{"compound": "C13H13ClN2O3", "space_group": "#4", "method": "r2SCAN+rVV10", "electron effective mass m* [m0]": 4.20}
{"compound": "C7H5N3O6", "space_group": "#2", "method": "r2SCAN+rVV10", "computed minimum direct energy gap [eV]": 2.97}
{"compound": "Ba2PtSi3", "space_group": "Pmm2", "method": "r2SCAN", "shear modulus [GPa]": 38.3, "modulus of elasticity [GPa]": 96.4, "lateral contraction ratio ν": 0.26, "crystal density [g/cm^3]": 5.98, "bulk modulus B [GPa]": 65.3, "elastic anisotropy (universal index)": 0.21}
{"compound": "K2InAs2", "space_group": "#12", "method": "r2SCAN+rVV10", "Re ε_r at 633 nm wavelength": 11, "imaginary relative permittivity (2nk) at 633 nm": 4.9}
{"compound": "La3RuAl", "space_group": "P-1", "method": "r2SCAN", "cell volume per atom [Å3/atom]": 28.8}
{"compound": "Ba3Mn2Ge4O14", "space_group": "C2", "method": "r2SCAN+U shifted to the HSE06 gap", "refractive index extrapolated to infinite wavelength": 1.83, "high-frequency dielectric constant": 3.36, "optical constant n at 589 nm": 1.87, "double refraction at long wavelengths": 0.079, "birefringence at a wavelength of 589 nm": 0.093, "V-number": 31}
{"compound": "Sr2RhPdZn", "space_group": "#44", "method": "r2SCAN", "modulus of the zinc nuclear quadrupole coupling e²Qq/h [MHz]": 22.3, "highest Zn NQR frequency [MHz]": 6.06}
{"compound": "Y3Pt8Ag", "space_group": "#160", "method": "r2SCAN", "mean Bader effective charge Q_B of Y [e]": 1.83, "mean Bader effective charge Q_B of Pt [e]": -0.69, "mean Bader effective charge Q_B of Ag [e]": 0.02}
{"compound": "Co5NiIr6", "space_group": "Immm", "method": "r2SCAN", "density of states at the Fermi energy including spin-orbit interaction [per eV per atom]": 0.79, "cohesion energy calculated with SO coupling [eV/atom]": 5.45}
{"compound": "TlNiUS3", "space_group": "#63", "method": "r2SCAN", "mean Bader effective charge Q_B of Tl [e]": 0.67, "mean Bader effective charge Q_B of Ni [e]": 0.40, "mean Bader effective charge Q_B of U [e]": 2.02, "mean Bader effective charge Q_B of S [e]": -1.03}
{"compound": "Pd2Au6Bi", "space_group": "#12", "method": "r2SCAN", "plasma frequency [eV]": 5.03, "RMS Fermi velocity [×10⁵ m/s]": 7.37, "product of resistivity and mean free path [×10⁻¹⁶ Ω m²]": 15.1, "ħω_p,min [eV]": 4.23, "maximum plasma energy ħω_p [eV]": 5.61, "resistivity–mean free path product along the best axis [×10⁻¹⁶ Ω m²]": 12.5}
{"compound": "KYCuBr6", "space_group": "C2", "method": "r2SCAN+rVV10", "computed minimum direct energy gap [eV]": 1.03}